crystal & space group & method & remark & energy of mixing from CaTiO3 and CaSnO3 in the R-3 structure [meV/atom] \\
\hline
SnTiCa2O6 & No. 146 & HSE & doubtful: it includes the strain energy of another functional's geometry & 26.10 \\